Computed values

At the rev-vdW-DF2 on r2SCAN+rVV10 geometries level, the reaction Si-H + H2O → Si-OH + H2 of one molecule with one Si-H bond in silicon-rich hydrogenated amorphous silicon nitride (SiN:H) with 13% H (modelled as Si52N56H16) (lowest found in a search over such bonds) (remark: the same calculation in r2SCAN+rVV10 missed its lab check on reaction energies; the glass is a bond-switching model) shows a net reaction energy (zero at infinitely separated molecule and glass, byproduct evolved as free gas, exothermic negative) of -1.27 eV.